Computed values

optB88-vdW//rev-vdW-DF2 gives the elementary step CH2CN* + * → CHCN* + H* on RuAl(100) with Al termination (remark: the same calculation in rev-vdW-DF2 missed its lab check) an ETS − EIS, with the adsorbed reactant as initial state of 1.52 eV.
r²SCAN on HSE06 geometries predicts that a substitutional Re impurity at the Ga site in InGaZnO4 (P2/m) (Ga and Zn ordered in rows, charge +3, spin 1/2, about Cs symmetry, nucleus: Zn with 4 O at 1.91 to 2.10 Å, 3.34 Å from the atom with the most spin, mean of 2 alike) (remark: the isotropic part lacks core polarization) has an a_iso(⁶⁷Zn) of 2.40 MHz and a Zn-67 anisotropic HFCC A_dip (A∥ = A_iso + 2A_dip) of 0.13 MHz.
HSE06-D3(BJ)//r²SCAN+rVV10 predicts that the etch step Br2(g) → Br (held as an anion, near the surface but with no covalent bond to it) + Br (on 3 Mo) (Br2 breaking its Br-Br bond) on monolayer MoS2, with one top S in 16 missing (supercell cross-section 1.40 nm²) (remark: its k-points omit Γ, so the gap may be too wide) has a calculated gap between the highest occupied and lowest unoccupied levels of the thin slab before reaction, including surface states of 1.68 eV, a HOMO level of the slab before the etch step (E_vac = 0) of -6.28 eV, a vacuum-referenced lowest unoccupied eigenvalue of the slab prior to the step of -4.60 eV and a calculated electronic gap of the thin slab model with surface-bound products, counting surface states of 1.56 eV.
PBEsol predicts that the band of the antisymmetric Si-O stretch of O bonded to two Si (one mode per cell) at the reacting site after the step O-H* + Si(nPr)(OMe)3 → O-Si(nPr)(OMe)2* + MeOH on α-cristobalite SiO2(101) with 4.9 single silanols per nm² (1.6 nm² cell) (remark: such values missed their lab check in r2SCAN+rVV10; the product may have lower forms) has a harmonic frequency of 1120 1/cm.
detailed balance with unit sticking on RPBE//rev-vdW-DF2 predicts that SiH2F2 adsorbed on Si/Ti-terminated C54-TiSi2(131) (axes a < b < c) (remark: the same calculation in rev-vdW-DF2 missed its lab check on binding energies; some starts fell apart, so it may be short-lived) has a log₁₀ of the desorption rate coefficient in s⁻¹ at 200 °C of 11.2, a log₁₀ of the desorption rate coefficient in s⁻¹ at 300 °C of 12.2 and a log₁₀ of the desorption rate coefficient in s⁻¹ at 400 °C of 12.8.
r²SCAN+rVV10 gives the tetragonal P42/nmc phase of HfO2 with Gd (3.12% of cation sites) and Sc (3.12% of cation sites), charge-balanced by vacancies on 1.56% of the O sublattice (zero external stress, random alloy modelled by one Hf30GdScO63 SQS) (remark: not checked against measurements; the tetragonal cell is distorted, and is tetragonal only on average; 4f levels left out) a calculated bandgap energy (counting any defect levels) of 4.7 eV.
PBEsol ΔSCF on r²SCAN+rVV10 geometries predicts that an O atom (bonded to 2 Si of the surface; accepting an H bond from O) of reacted H2O2 (split into O (on Si), OH (on Si) and H2O (with OH from the slab, with no bond to the surface)) on (100) surface of Si0.5Ge0.5 with each dimer capped by OH at silicon and H at germanium, the groups alternating sides along the row (areal coverage of 0.82 per square nanometer) (remark: not checked against measurements; one random arrangement of the alloy; other products may be lower) has a ΔEB(O 1s) relative to gas-phase H2O2 (O bonded to H and O) of -5.09 eV.
optB88-vdW//rev-vdW-DF2 gives the reaction H2O* → OH* + H* on Si-terminated PtSi(011) (axes b < a < c) (remark: not checked against measurements) a reaction energy relative to isolated adsorbed species, without coadsorbate interactions of -1.65 eV.
harmonic transition-state theory on rev-vdW-DF2 predicts that the elementary step CH2C(O)CHC(CH)O* + O* → CH2C(O)CHC(C)O* + OH* on Mo(111) (remark: this method missed its lab check on barriers) has a log10 of the forward reaction rate per site in s⁻¹ at unit coverages and 200 °C of 3.2, a log10 of the forward reaction rate per site in s⁻¹ at unit coverages and 300 °C of 4.9, a log10 of the forward reaction rate per site in s⁻¹ at unit coverages and 400 °C of 6.1 and a log10 of the reverse rate constant in s⁻¹ at 300 °C, per site at unit coverages of 3.3.
optB88-vdW//rev-vdW-DF2 predicts that the loss of one H atom from adsorbed HCOOH to the Ru(10-15) surface, leaving HCOO* and H* (remark: not checked against measurements) has a reaction energy relative to isolated adsorbed species, without coadsorbate interactions of -1.31 eV.
HSE06 on r²SCAN geometries predicts that an O atom (bonded to 3 In and 1 Ga at 1.89 to 2.61 Å) in In-Ga-Zn oxide (amorphous, 2:1:1 metal atomic ratio) (pristine, quenched model 2) (remark: such values missed their lab check; a learned potential made the glass; the sign means little, as η is near 1) has an oxygen-17 quadrupolar coupling C_Q of -2.95 MHz.
r2SCAN gives an O atom (bonded to 3 Ga; 3.86 Å from the defect) at interstitial H (charge +1; as a hydroxyl; nearest metals Ga at 2.4 Å, Zn at 2.5 Å, Zn at 2.5 Å, Ga at 2.7 Å and Ga at 2.8 Å) in amorphous Ga-Zn mixed oxide with a molar Ga-to-Zn ratio of 2:1 (remark: not checked against measurements; a learned potential made the glass; without the cell's charged background, about 0.2 eV higher per unit of positive charge; with the core hole its sign may differ) an initial-state ΔBE(O 1s) vs. the O mean in the defect-free film of 0.36 eV and an initial-state O 1s core-level shift (CLS) from the same atom's binding energy in the pristine structure of 0.04 eV.
HSE06 predicts that Pd on Ga's site in alpha-Ga2O3 (R-3c) has a full width at half maximum of the emission band at 300 K for hole capture at charge 0 of 0.70 eV.
optB88-vdW//r²SCAN+rVV10 predicts that the reaction HfCl4 → HfCl3* + Cl* at a full inhibitor layer of methanesulfonic acid (bound by MeSO3H + OH* → CH3SO3* + H2O; 4.2 per nm²), less one molecule per cell, on amorphous HfO2 with 6.7 OH per nm² (1.19 nm² cell) (remark: not checked against measurements; one patch of a glass that a learned potential made; other bonds change too; the reference layer relaxed to a lower form) has an E(adsorbed products) − E(separated reactants) of -0.60 eV.
ωB97X-D3(BJ) gives the gas-phase silylation MoO2I2 + Si2H6 → MoO2(SiH3)I + SiH3I (remark: a species has a lower, rearranged form) a Mo–Si internuclear separation for the new bond in the first-listed product of 2.55 Å, a MBO of the newly formed Mo–Si bond in product 1 of 0.93 and a q_Hirshfeld(Mo) in product 1 of 0.71 e.
HSE06 gives monoclinic (P21/c) ZrO2 with Y on 6.25% of the cation sites and compensating vacancies on 1.56% of the O sites, with the dopants filling adjacent cation planes in turn, normal to the polar phase's c axis (stress-free, Zr30Y2O63 cell) (remark: not checked against measurements) a smallest pseudocubic lattice constant of 5.175 Å, an intermediate pseudocubic lattice parameter of 5.208 Å and a length of the longest pseudocubic cell edge of 5.338 Å.